Computed values

Au₃Sc₃S₃Te₂Se (Cm); vdW-DF3-opt2; calculated band gap E_g: 0.2 eV
TiMoReS6 (Cm); optB88-vdW; calculated band gap E_g: 0.0 eV
In₂Ga₃Al₃N₈ (P3m1); GW (G0W0@HSE06); calculated band gap E_g: 2.5 eV
Sc₂ZrAs₃ (I4/mmm), on the lattice of Sc2TiAs3; DFT (r2SCAN); calculated band gap E_g: 0.0 eV
HgS (mercuric sulfide) (R3m); PBE0; calculated band gap E_g: 1.0 eV [experiment: HgS (P3121): band gap 2.1 eV (red form)]
LaYO3 (R-3), +1.5% biaxial strain in the (11-20) plane, other dimensions held; DFT (r2SCAN); calculated band gap E_g: 4.5 eV
Sn₅SSe₃Te (I4mm), +2% uniaxial strain along [001]; hybrid DFT (HSE06); calculated band gap E_g: 0.3 eV
ordered Ta₀.₂Nb₀.₈Ru (P2/m), at 7.5 GPa; DFT (r2SCAN); calculated band gap E_g: 0.0 eV
MnFe₂Co₄Pt₂ (P3m1); rVV10; calculated band gap E_g: 0.0 eV
pyrochlore bismuth pyrostannate (Fd3̄m), -1% biaxial strain in the (110) plane; r²SCAN+D3(BJ); calculated band gap E_g: 3.1 eV [experiment: unstrained Bi2Sn2O7 (phase not stated): optical gap 2.79 eV (powder, direct-transition Tauc plot, UV-vis diffuse reflectance)]
SnTl2GeP4 (Fmm2); DFT (LDA); calculated band gap E_g: 0.0 eV
Ti₂SiMoC₄ (P3m1); DFT (r2SCAN); calculated band gap E_g: 0.0 eV